First-principles data

When a 2D sheet of rhombohedral HfTiSnS₆ (R3) (2 ML) is calculated with rVV10, the average nearest-neighbor distance is 2.486 angstrom, the vertical height h between the lowest and highest atoms is 8.753 angstrom and the average spacing between adjacent layers is 5.840 angstrom.
We ran r2SCAN+D3(BJ) on a 2D sheet of hexagonal niobium disulfide (NbS₂) (P6̄m2) (3 ML) and found that its average nearest-neighbor distance is 2.472 angstrom, its vertical height h between the lowest and highest atoms is 15.15 angstrom and its average spacing between adjacent layers is 6.021 angstrom.